Compound  Space group  System  Method  Remark  Result  observed
rhombohedral NiPtF₆  R3̄  -  PBEsol  -  formation energy -1.48 eV/atom  -
orthorhombic BaPb₂O₃  Immm  -  LDA  -  formation energy -1.72 eV/atom  -
monoclinic ordered Mg₀.₅Hg₀.₅GeTe₂  P2/m  -  PET-OMat-S (machine-learned potential)  -  lowest optical phonon at the zone centre (negative if imaginary) 20.22 cm⁻¹  -
orthorhombic LuO₃  Cmcm  (001) plane strained biaxially by +2%, remaining dimensions unchanged  r2SCAN+rVV10  -  density of states within about 0.2 eV of the Fermi level 1.084 states/eV per atom; energy relative to the unstrained cell 5.644 meV/atom; mean in-plane stress, positive in tension 4.005 GPa  -
tetragonal HfMnAu₄  P4/mmm  -  PBEsol  -  bulk modulus 160 GPa  -
rhombohedral CuBiSe₂  R3m  -  HSE06  -  formation energy -0.29 eV/atom  CuBiSe2 (phase not stated): formation enthalpy -105.9 kJ/mol (298 K, EMF)
tetragonal K₂MnCl₄Br₂  I4/mmm  (001) plane strained biaxially by +2.4%, remaining dimensions unchanged  HSE06  without LO-TO splitting  highest zone-center phonon frequency 353 cm-1  -
CsRbBr2F2  I4mm  at 4 GPa  PBEsol  -  static dielectric constant 7.3  -
Cd3Zn4Se7  R3m  -  HSE06  -  calculated smallest direct gap 1.708 eV  -
LiIrSe2  R-3m  -3% biaxial strain in the (11-20) plane  LDA  -  volume 16.9 Å³/atom  -
rhombohedral ZnSnSbBi  R3m  -  MVS  -  density of states within about 0.2 eV of the Fermi level 0.075 states/eV per atom  -
Ca2CdZnSe2S2  C2  -  r²SCAN  -  hole mass (harmonic mean over directions) 2.507 m_e  -